Calculated properties

Calculations on the TiAuAl(11$\bar{2}$0) surface [P$\bar{6}$m2, #187] (10.9 Å slab) with DFT-HSE06 yield a density of states within about 0.2 eV of the Fermi level of 0.535 states/eV per atom.
Calculations on Co3IrAlGa3 [Pmmm] with DFT-r2SCAN yield a mean distance from Ga to its 8 nearest neighbours of 2.513 Å.
Calculations on Au$_{2}$AgAl [P4/mmm, #123] with PET-OMat-S (machine-learned potential) yield a bulk modulus of 110 GPa.
With rVV10, we obtain for a neutral Ba vacancy in BaCrNiAs2 [I-4m2] (25-atom cell) a density of states within about 0.4 eV of the Fermi level of 0.507 states/eV per atom, a spin polarisation near the Fermi level of 19.60 %, a net spin moment of the cell of 7.782 μB and a largest spin moment on one atom of 1.984 μB.